Computed values

Q: What does r²SCAN+rVV10 with HSE06 band edges give for CoSi₂(111) on top of ZnTiO₃(0001) (remark: this method failed a lab check: a barrier's change between two metals on one substrate)?
A: The barrier height ΦBn is 0.94 eV and the barrier height ΦBp is 3.82 eV.

Q: What does r²SCAN with hybrid band edges give for a film of a-Hf₀.₉Tb₀.₁O₁.₉₅ on ML WSe₂ (remark: a learned potential made the glass; this method failed its lab check; 4f levels left out)?
A: The Ec(insulator) - Ec(semiconductor) is 1.515 eV and the Ev(semiconductor) - Ev(insulator) is 2.712 eV.

Q: What does r²SCAN with HSE06 band edges give for a VGe₂/GaN(0001) stack (remark: this method failed its lab check)?
A: The barrier height ΦBn is 1.15 eV and the barrier height ΦBp is 2.00 eV.

Task: estimate the r²SCAN+rVV10 with HSE06 band edges result for RhTe(10-10) on top of KMgF₃(110) (remark: this method failed a lab check: a barrier's change between two metals on one substrate).
Answer: barrier height ΦBn 4.61 eV and barrier height ΦBp 5.19 eV

Task: estimate the r²SCAN+rVV10 with HSE06 band edges result for Zn(0001) on LaScO3(100) (orthorhombic perovskite structure).
Answer: barrier height ΦBn 2.32 eV

Q: What does r²SCAN+rVV10 with HSE06 band edges give for InBi(001) on top of Ga₂AsP(001) [zincblende (100)] (remark: this method failed a lab check: a barrier's change between two metals on one substrate)?
A: The barrier height ΦBn is 1.48 eV and the barrier height ΦBp is 0.28 eV.

Task: estimate the r²SCAN with HSE06 band edges result for a ZrN/AlGaAs₂(001) stack (remark: this method failed a lab check: a barrier's change between two contacts on one III–V crystal; this method failed a lab check: a barrier's change between two nitrides or other such compounds on Si or Ge).
Answer: barrier height ΦBn 1.06 eV and barrier height ΦBp 0.68 eV

Task: estimate the r²SCAN with HSE06 band edges result for Tl on GaP(001) (remark: this method failed a lab check: a barrier's change between two contacts on one III–V crystal; this method failed a lab check: a barrier's change between two nitrides or other such compounds on Si or Ge).
Answer: barrier height ΦBn 1.57 eV and barrier height ΦBp 0.67 eV

Q: What does r²SCAN+rVV10 with HSE06 band edges give for Cu(111) on rock salt-structured KCl(001)?
A: The barrier height ΦBn is 2.83 eV.

Q: What does r²SCAN+rVV10 with HSE06 band edges give for Nb(110)/ML MoSe₂ (remark: this method failed a lab check: a barrier's change between two contacts, against spectra)?
A: The barrier height ΦBn is 0.76 eV and the barrier height ΦBp is 1.045 eV.

Task: estimate the r²SCAN+rVV10 with HSE06 band edges result for Ag(111) on rock salt-structured SrO(001).
Answer: barrier height ΦBn 2.66 eV

Task: estimate the r²SCAN+rVV10 with HSE06 band edges result for Rh(111) on Ga₂O₃(010) (β-gallia type).
Answer: barrier height ΦBn 1.40 eV

Task: estimate the r²SCAN+rVV10 with HSE06 band edges result for P63/mmc Hf2S(0001) on P63/mmc CuAlO2(10-10) (remark: this method failed a lab check: a barrier's change between two metals on one substrate).
Answer: barrier height ΦBn 1.22 eV and barrier height ΦBp 2.28 eV

Task: estimate the r²SCAN with hybrid band edges result for a film of a-Nd₂O₃ on Si (remark: a learned potential made the glass; this method failed its lab check; 4f levels left out).
Answer: Ec(insulator) - Ec(semiconductor) 1.434 eV and Ev(semiconductor) - Ev(insulator) 2.401 eV

Q: What does r²SCAN+rVV10 with HSE06 band edges give for Ru(10-10)/ML MoTe₂ (remark: this method failed a lab check: a barrier's change between two contacts, against spectra)?
A: The barrier height ΦBn is 0.777 eV and the barrier height ΦBp is 0.598 eV.

Q: What does r²SCAN with HSE06 band edges give for a Ti₂Ga/Si(001) stack (remark: this method failed its lab check)?
A: The barrier height ΦBn is 0.24 eV and the barrier height ΦBp is 0.88 eV.